DFT results

formula; space group; case; method; remark; result
the reaction Ru(Me-amd)2(CO)2* → Ru(Me-amd)(CO)2* + Me-amd* on Ru(0001) precovered with 1.9 Me-amd per nm²; -; 1.59 nm² cell, Me-amd: N,N'-dimethylacetamidinate; harmonic transition-state theory on rev-vdW-DF2; "this method missed its lab check on clean surfaces' barriers; may be too fast, as any rise to the separated fragments isn't counted"; "lg(k_fwd/s⁻¹) at 200 °C 10.0; lg(k_fwd/s⁻¹) at 300 °C 10.8; lg(k_fwd/s⁻¹) at 400 °C 11.3; log10 of the reactive sticking coefficient at 300 °C, neglecting site blocking by the layer 0.0"
In-Ga-Zn oxide (amorphous, 3:1:1 metal atomic ratio); -; "O atom (bonded to 4 In; 2.73 Å from the defect) at interstitial H (charge +1; as a hydroxyl; nearest metals Ga at 2.4 Å, In at 2.6 Å, In at 2.7 Å, Zn at 2.8 Å and In at 3.0 Å)"; r2SCAN; "not checked against measurements; a learned potential made the glass; without the cell's charged background, about 0.2 eV higher per unit of positive charge; with the core hole its sign may differ"; "initial-state ΔBE(O 1s) vs. the O mean in the defect-free film 0.70 eV; O 1s BE shift (initial state only, same atom, defective minus pristine) 0.00 eV"
clean InAs(110) surface; -; etch step SF4(g) → 2 F (each on 1 In) + SF2 (on 1 As) (SF4 breaking its S-F bond), 1.57 nm² slab cell; transition-state theory on rev-vdW-DF2//r2SCAN+rVV10; "not checked against measurements; the saddle may be that of another motion"; "log10(rate/s⁻¹) per free site, from the gas at 1 Torr and 600 °C 4.2; lg k from the beginning of the path, k in s⁻¹, at 25 °C 11.3; lg k from the beginning of the path, k in s⁻¹, at 250 °C 11.7; lg k from the beginning of the path, k in s⁻¹, at 600 °C 12.0"
complex between the products Rh(CH2CHCH2)2(CH3CH2O) and CH3CHCH2 of the gas-phase Rh(CH2CHCH2)3 + CH3CH2OH protolysis; -; S = 0; PW6B95-D3(BJ)//ωB97X-D3(BJ); not checked against measurements; enthalpy at 298 K with respect to the infinitely separated reactants -6.7 kJ/mol
rutile SnO2; P42/mnm; In on Sn's site next to In on Sn's site, charge 0, spin 1, about Cs symmetry, nucleus: In with 6 O at 2.07 to 2.30 Å, part of the defect, 2.25 Å from the atom with the most spin; HSE06; the isotropic part lacks core polarization; "A(¹¹⁵In) principal value (smallest in magnitude) -50.3 MHz; indium-115 hyperfine tensor eigenvalue with the second-largest absolute value -50.4 MHz; largest-magnitude principal value of the ¹¹⁵In hyperfine tensor -53.7 MHz"
hydroxylated β-Ga2O3(010), with 5.8 terminal OH and 5.8 bridging OH per nm²; -; "surface O atom (bonded to 2 Ga, and to Ga of the adsorbate; 1.8 Å below the adsorbate-free surface's top heavy atom) beside the adsorbed product of the step O-GaEt2* + N2O → O-GaEt(OEt)* + N2 (earlier: GaEt3 binds at O-H and loses Et as C2H6), coverage 0.73 per nm²"; HSE06 ΔSCF on r2SCAN+rVV10 geometries; "its lab check passed, but had no case like this; the product may have lower forms"; "O 1s core-level binding energy (CLBE, from the surface's pre-adsorption vacuum level, aligned to one measured peak) 536.21 eV; O 1s binding energy shift relative to the substrate peak 0.46 eV"
free-standing (001) slab of monoclinic (P21/c) ZrO2 with 6 cation layers; -; 1 Ce_Zr in a bare 2×1 cell of 54 Å², dopants in the first subsurface cation layer; PBEsol on r2SCAN+rVV10 geometries; not checked against measurements; "solution energy per cerium atom from fluorite CeO2, releasing monoclinic ZrO2 0.191 eV per Ce; dopant-induced shift in the vacuum-level step ΔE_vac (dopant side minus far side) 0.07 eV"
aqueous cleavage of the Si-H bond of Si(OH)-H on an edge of a ten-atom cage cut from silicon and capped with H, as on a (100) face (a cluster model of silicon) by water (helped by NH3); -; 3 additional explicit H₂O, etchant at 1 mol L⁻¹, associative reaction path; ωB97M-V/C-PCM//B3LYP-D4; "this method missed its lab check; no saddle was found, so a constrained structure stands in for it"; ΔG of TS2 vs. separated reactants (Si–H cleavage, 25 °C) 80.8 kJ/mol
a-In-Zn-O (cation ratio In:Zn = 1:2); -; "In atom (bonded to 5 O; 3.18 Å from the defect) at an O vacancy holding two H (charge 0; as two H on metals; the missing O was bonded to 2 In and 2 Zn; nearest metals Zn at 1.9 Å, In at 2.4 Å, Zn at 2.6 Å, In at 2.8 Å and Zn at 3.0 Å)"; HSE06 on r2SCAN geometries; "such values missed their lab check, which had only other elements; a learned potential made the glass"; ¹¹⁵In quadrupolar coupling constant C_Q 295 MHz
borosilicate glass with an atomic ratio B:Si = 4:15 (modeled as Si30B8O72); -; reaction B-O + H2 → B-H + H-O of one molecule with one B-O bond, at one 1.37 Å bond picked for a low transition state, with the attacked B bonded to 3 O, and the leaving O to 1 B and 1 Si at an angle of 125° to the bond, before the molecule comes; r2SCAN+rVV10; the glass is a bond-switching model; "net Bader charge of the boron atom under attack 2.42 e; Bader charge q(O) of the leaving atom -1.63 e"
bismuth at the Σ19 (116)[1-10] symmetric tilt boundary of body-centered cubic Mo; -; one segregated atom for every 0.61 nm² of boundary; r2SCAN; this method missed its lab check; E_seg,min (from a bulk Mo substitutional site, negative if bound) -2.05 eV
monolayer AlGaSe2Te in the α-In2Se3 structure (bottom to top: Se-Al-Te-Ga-Se); -; relaxed from a polar start, tetrahedral metal below and octahedral metal above; PBEsol with spin-orbit coupling; "not checked against measurements; rough, as the gap is nearly or fully closed; the polar form is unstable; another form is lower than the polar one; a negative gap means that bands overlap"; theoretical band gap -0.46 eV
formation of [Bi(C2H3O2)(OH)(H2O)4]⁺(aq) from [Bi(C2H3O2)(H2O)6]²⁺(aq) with release of H⁺ and H2O into solution; -; ligand, in any protonation state: acetate; ωB97M-V/SMD//B3LYP-D4 with no outer waters and a literature proton hydration energy; "this method missed its lab check; the method's mean absolute error on like measurements is 4.1 log units"; "ionisation constant pKa at 25 °C -1.1; standard Gibbs free energy change for the reaction at 25 °C -6.5 kJ/mol"
[Zr(C2H3O2)(OH)(H2O)5]²⁺(aq); -; "dodecahedral, singlet, ligand bound by 2 carboxyl O; ligand, in any protonation state: acetate"; ωB97M-V/SMD//B3LYP-D4 with 12 explicit outer waters; -; summed IAO partial charge of the outer waters 0.59 e
ZB gallium arsenide; -; S–Ga defect pair (SAs–GaAs), charge -1, Cs symmetry, atom: the defect's S, with 4 Ga as neighbours; r2SCAN; -; "Einstein frequency along the stiffest axis (all other atoms fixed) 252 cm⁻¹; middle principal Einstein frequency of the atom with the rest of the lattice held fixed 237 cm⁻¹; single-atom vibrational frequency in the softest direction with all other atoms frozen 211 cm⁻¹; Einstein frequency along the stiffest axis (all other atoms fixed, 64-site supercell, single k-point) 252 cm⁻¹"
baddeleyite-type hafnium oxide; -; H–vacancy defect pair (H_i–V_O), O site surrounded by 3 Hf atoms averaging 2.08 Å away, m_tot(q = 0) = 1 μB, m_tot(q = -1) = 0 μB, q = -1 not in its ground-state configuration; HSE06; "one charge is never the lowest (negative U); such values missed their lab check"; "relaxation energy in charge state 0, from the equilibrium geometry of charge state -1 1.69 eV; relaxation energy in charge state -1, from the equilibrium geometry of charge state 0 0.91 eV"